Crystal  System  Theory  Remark  Initial-state O 1s binding-energy shift (relative to its element's mean in the defect-free film) [eV]  Initial-state O 1s binding-energy shift (relative to the same atom without the defect) [eV]
amorphous InGaZnO4 (cooled at 3 K/ps)  O atom (bonded to 2 In, 1 Ga and 1 Zn; 2.93 Å from the defect) at interstitial H (charge -1; as a hydroxyl; nearest metals Zn at 2.3 Å, Zn at 2.5 Å, In at 2.6 Å, In at 2.6 Å and Ga at 3.0 Å)  r2SCAN meta-GGA  not checked against measurements; a learned potential made the glass; it may ionize in a larger cell; metals trap two of the electrons, and in HSE06 such forms are almost never as stable as charge +1; without the cell's charged background, about 0.2 eV higher per unit of positive charge; with the core hole its sign may differ  0.74  0.11